AuPb4 in Ccce, on the lattice of AuSn4 | DFT (PBEsol) | density of states within about 0.2 eV of the Fermi level 0.452 states/eV per atom
orthorhombic NiGe in Pnma, at 9 GPa | LDA (VWN) | density of states within about 0.2 eV of the Fermi level 0.266 states/eV per atom
HfNBr in Pmmn, No. 59, at 6 GPa | PBE0@PBE | theoretical band gap 3.95 eV
In₂AsAlN₄ in Pm, No. 6 | DFT (PBE) (remark: doubtful: the gap is so narrow that the bands may be inverted) | hole mass (harmonic mean over directions) 0.717 m_e